Computed values

| formula | space group | functional | formation energy [eV/atom] |
|---|---|---|---|
| Mg2Ag8Sn | C2/m | r²SCAN | -0.07 |
| Fe2CoZn | P4/mmm | r²SCAN | -0.04 |
| Na2CuAuTe2 | P-6m2 | r2SCAN+rVV10 | -0.55 |
| AuAsF6 | C2/c | r²SCAN | -1.82 |
| Ti2TaCo3 | P4/mmm | r²SCAN | -0.34 |
| Hf4GaC2S | P-6m2 | r²SCAN | -1.17 |
| Sr8Ag2Zn | Cm | r²SCAN | -0.07 |
| Cd2GaSbO6 | R3 | r²SCAN | -1.59 |